Computed values

With HSE06-D3(BJ) on r2SCAN+rVV10 geometries, we obtain for a bilayer of α-In2Se3-type In2S3 (fourfold side down) on α-In2Se3-type In2S3 (fourfold side up) in AcBbA AbBcA stacking (strain: -4% biaxial, stacking order: bottom → top, anions: uppercase) (remark: not checked against measurements; a layer's own planes slip at some shifts, so it may keep its form only by symmetry; sensitive to the layer spacing, which this method didn't relax) an energy relative to AcBbA BcCaB stacking of 108.88 meV per unit cell.
Calculations on gaseous AsFBr2 (name: dibromofluoroarsine) with binary-encounter-Bethe (BEB) theory on G0W0 levels//ωB97X-D3(BJ) (remark: not checked against measurements) yield a total electron-impact ionization cross section at 100 eV of 12.1 Å², a total electron-impact ionization cross section at 200 eV of 9.41 Å², a total electron-impact ionization cross section at 500 eV of 5.43 Å² and a total electron-impact ionization cross section at 1000 eV of 3.26 Å².
With HSE06-D3(BJ)//r2SCAN+rVV10, we obtain for the reaction I* + H* → HI(g) (recombinative desorption) at neighbouring atoms of two dimers in one row (Ge-I and Ge-H) on otherwise H-passivated Ge(001)-2×1 surface (cell cross-section 2.56 nm² parallel to the surface) (remark: r2SCAN+rVV10 missed its lab check on barriers; no saddle was found) an activation barrier of 2.78 eV.
With HSE, we obtain for wurtzite ZnO with Na on 16.7% of the cation sites and In on 16.7% of the cation sites (stress-free, one quasi-random Zn32Na8In8O48 cell) (remark: not checked against measurements) a lattice constant a of 3.366 Å and a lattice constant c of 5.317 Å.
Calculations on the aqueous cleavage of the Ti-N bond of Ti(OH)3-NHTi(OH)3 (a cluster model of the oxidised surface of a nitride of Ti) by Cl⁻ (3 further explicit waters, etchant at 1 mol/L, a path on which the metal first binds the new group) with B3LYP-D4/C-PCM (remark: this method missed its lab check; the metal has fewer neighbors than in many solids, so may react far more easily than its film; the metal may hold too few waters; ωB97M-V's barriers on metals are below measured ones; forms with a further bridge, which can be much lower, were left out) yield a Gibbs energy rise at 25 °C (between the two points that set ωB97M-V's barrier) of 23.5 kJ/mol.
With PBEsol ΔSCF on r2SCAN+rVV10 geometries, we obtain for an O atom (bonded to N of the surface) of reacted O3 (split into O (on N) and O2 (on Si)) on amorphous Si3N4 surface bearing 4.3 F nm⁻² and 4.3 NH nm⁻² (adsorbed at a surface density of 0.86 × 10¹⁴ per cm²) (remark: not checked against measurements; one small patch, and a learned potential made the glass; the surface is metastable, as it has a lower form; other products may be lower; less sure, as electrons probably drifted into a level that the hole pulls down) a core-level O 1s binding-energy shift (relative to O bonded to O in gaseous O3) of -4.13 eV.
With r2SCAN molecular dynamics, we obtain for the recoil ejection of AlCl from the surface of clean Al(111) surface after addition of 10.9 Cl/nm² (kick along the outward normal to the group fragment of 1 Al and 1 Cl as a whole with ligands that it shared with its neighbours, which has 7 Al-Al and 1 Cl-Al bonds to the surface and whose Al lies 5.66 Å below the highest atom, 0.83 nm² cell at 0 K, one trajectory after a recoil of 3.125 eV) a gain in potential energy (at 192.46 fs) of 2.16 eV, a gain in potential energy (at 254.79 fs) of 2.49 eV, a gain in potential energy (at 317.13 fs) of 2.43 eV, a gain in potential energy (at 367.77 fs) of 2.40 eV, a gain in potential energy (at 418.42 fs) of 2.35 eV and a gain in potential energy (at 472.96 fs) of 2.29 eV.
Calculations on the band of the C-H stretch of CH bonded to two C and Cu (one mode per cell) at the reacting site after the step aniline → NHPh* + H* (aniline dissociates at a bond to H) on Cu(111) (clean) (cell covering 0.9 square nanometres) with r2SCAN+rVV10 (remark: not checked against measurements; the product may have lower forms) yield an infrared intensity (per cell, field normal to the surface) of 0.4 km/mol.
Calculations on a C atom (bonded to 3 H and N) of intact adsorbed HNEtMe on adsorbate-free (111) surface of CoSi2 with Si/Co/Si as its top three atomic layers (adsorbed at a surface density of 0.91 × 10¹⁴ per cm²) with RPBE ΔSCF on r2SCAN+rVV10 geometries (remark: its lab check passed, but had no case like this) yield a core-level C 1s binding energy (from the Fermi level, calibrated to one measured line) of 286.02 eV.
With DD-PBE0 on HSE06 geometries, we obtain for Sn on Ga's site next to interstitial H in wurtzite GaN in P63mc (charge +1, spin 1/2, about Cs symmetry, nucleus: Ga with 4 N at 1.93 to 1.97 Å, 3.2 Å from the atom with the most spin) (remark: this charge is never the stable one) a quadrupole coupling eQVzz/h of ⁶⁹Ga of 7.10 MHz and a net spin on the atom (in its Voronoi cell) of 0.001 electrons.
Calculations on Sn at the (21-31) twin boundary in hcp Ru (substituting for Ru 0.2 Å from the boundary plane, one solute atom per 0.93 nm²) with r²SCAN (remark: this method missed its lab check) yield a segregation energy from a substitutional site in bulk Ru (negative if bound) of -0.93 eV.
With r2SCAN on HSE06 geometries, we obtain for substitutional Ag in cubic diamond (C) (charge -2, spin 1/2, about Cs symmetry, nucleus: C with 4 C at 1.54 to 1.57 Å, 4.64 Å from the atom with the most spin) (remark: in a test radical the isotropic part was over 25% off the all-electron value) an isotropic ¹³C hyperfine coupling a of 12.8 MHz and an axial ¹³C hyperfine coupling b (A∥ = a + 2b) of 0.87 MHz.